Computed values

Mn at the Σ5 (001) twist boundary in body-centred cubic Mo, substitutional at the most compressed Mo site, one solute per 0.99 nm² by r²SCAN (remark: this method missed its lab check) → energy of the segregated solute minus that of the solute on a substitutional site in bulk Mo -0.23 eV
Ag at the Mo(110)/TiN(001) coincidence interface, 1 solute per 0.84 nm², 12:10 surface unit cell match, twist angle 26.2°, TiN strain -1.9% and -4.1% by PBEsol (remark: not checked against measurements; an idealized interface, with no sites tried inside the TiN) → segregation energy at the most stable site, relative to a substitutional site in bulk Mo (negative = favorable segregation) -1.08 eV